Calculated properties

Na2Mg(SO4)2·4H2O (P21/c) by r²SCAN => H 1s orbital occupancy per atom 0.4, H 1s-band center vs. VBM (occupied states) -6.76 eV, S 3p orbital occupancy per atom 1.2, S 3p-band center vs. VBM (occupied states) -5.66 eV, O 2p orbital occupancy per atom 5.0, O 2p-band center vs. VBM (occupied states) -2.88 eV
LiTlMgBr4 (P21/m) by r2SCAN+rVV10 => Tl 6s orbital occupancy per atom 2.0, Tl 6s-band center vs. VBM (occupied states) -3.30 eV, Tl 6p orbital occupancy per atom 0.8, Br 4p orbital occupancy per atom 5.6, Br 4p-band center vs. VBM (occupied states) -1.42 eV
monoclinic SrHfF6 (P21/c, No. 14) by r²SCAN => Hf 5d orbital occupancy per atom 1.4, Hf 5d-band center vs. VBM (occupied states) -2.39 eV, F 2p orbital occupancy per atom 5.6, F 2p-band center vs. VBM (occupied states) -1.27 eV
orthorhombic ScHfGaGe3 (Amm2, No. 38) by r²SCAN => Ga 4p orbital occupancy per atom 2.1, occupied Ga 4p band center relative to the Fermi level -3.63 eV, Ge 4s orbital occupancy per atom 1.4, occupied Ge 4s band center relative to the Fermi level -8.53 eV, Ge 4p orbital occupancy per atom 2.8, occupied Ge 4p band center relative to the Fermi level -3.24 eV
La3Ru4Ga4 (I-43m) by r²SCAN => Ga 4s orbital occupancy per atom 1.1, occupied Ga 4s band center relative to the Fermi level -6.60 eV, Ga 4p orbital occupancy per atom 2.0, occupied Ga 4p band center relative to the Fermi level -2.39 eV
monoclinic NaCoTiSe3 (P21/m, No. 11) by r²SCAN => Co 3d orbital occupancy per atom 7.7, Co 3d-band center vs. VBM (occupied states) -2.42 eV, Ti 3d orbital occupancy per atom 2.7, Ti 3d-band center vs. VBM (occupied states) -2.68 eV, Se 4p orbital occupancy per atom 4.7, Se 4p-band center vs. VBM (occupied states) -3.31 eV
triclinic Tl2RuCl2F4 (P-1, No. 2) by r²SCAN => Tl 6s orbital occupancy per atom 1.9, Tl 6s-band center vs. VBM (occupied states) -3.41 eV, Tl 6p orbital occupancy per atom 0.4, Tl 6p-band center vs. VBM (occupied states) -3.75 eV, Ru 4d orbital occupancy per atom 5.8, Ru 4d-band center vs. VBM (occupied states) -3.83 eV
orthorhombic Sr3Al3Ge2 (Cmcm, No. 63) by r²SCAN => Al 3p orbital occupancy per atom 2.5, occupied Al 3p band center relative to the Fermi level -2.51 eV, Ge 4s orbital occupancy per atom 1.4, occupied Ge 4s band center relative to the Fermi level -9.09 eV, Ge 4p orbital occupancy per atom 3.5, occupied Ge 4p band center relative to the Fermi level -2.77 eV
SrNi4P2 (R-3m) by r²SCAN => Ni 3d orbital occupancy per atom 8.9, occupied Ni 3d band center relative to the Fermi level -2.21 eV, P 3p orbital occupancy per atom 4.1, occupied P 3p band center relative to the Fermi level -4.78 eV
In4SeS5 (Pmmn) by r2SCAN+rVV10 => In 5s orbital occupancy per atom 0.9, In 5s-band center vs. VBM (occupied states) -6.29 eV, In 5p orbital occupancy per atom 1.5, Se 4p orbital occupancy per atom 4.5, Se 4p-band center vs. VBM (occupied states) -2.37 eV, S 3p orbital occupancy per atom 4.7
K2Pd3Tl (R-3m) by r²SCAN => K 3p orbital occupancy per atom 6.0, occupied K 3p band center relative to the Fermi level -14.68 eV, Pd 4d orbital occupancy per atom 9.5, occupied Pd 4d band center relative to the Fermi level -2.21 eV, Tl 6s orbital occupancy per atom 1.5, occupied Tl 6s band center relative to the Fermi level -7.15 eV
K2Ca2SbP (P4mm) by r2SCAN+rVV10 => K 3p orbital occupancy per atom 6.0, K 3p-band center vs. VBM (occupied states) -14.34 eV, Sb 5s orbital occupancy per atom 1.8, Sb 5s-band center vs. VBM (occupied states) -7.48 eV, Sb 5p orbital occupancy per atom 4.9, Sb 5p-band center vs. VBM (occupied states) -0.52 eV
tetragonal In4As3Te (I-42m, No. 121) by r2SCAN+rVV10 => In 5s orbital occupancy per atom 1.2, occupied In 5s band center relative to the Fermi level -6.87 eV, In 5p orbital occupancy per atom 1.6, As 4s orbital occupancy per atom 1.6, occupied As 4s band center relative to the Fermi level -11.93 eV, As 4p orbital occupancy per atom 3.7
C16H9CrMnO7 (P-1) by r2SCAN+rVV10 => Cr 3d orbital occupancy per atom 5.2, Cr 3d-band center vs. VBM (occupied states) -1.38 eV, Mn 3d orbital occupancy per atom 6.0, Mn 3d-band center vs. VBM (occupied states) -2.27 eV, H 1s orbital occupancy per atom 0.7, H 1s-band center vs. VBM (occupied states) -6.65 eV
MnAsS (P21/c) by r²SCAN => S 3p orbital occupancy per atom 4.7, occupied S 3p band center relative to the Fermi level -4.67 eV
monoclinic C2H6N4NaO4P (C2/c, No. 15) by r2SCAN+rVV10 => N 2p orbital occupancy per atom 4.2, N 2p-band center vs. VBM (occupied states) -4.86 eV, H 1s orbital occupancy per atom 0.5, H 1s-band center vs. VBM (occupied states) -7.29 eV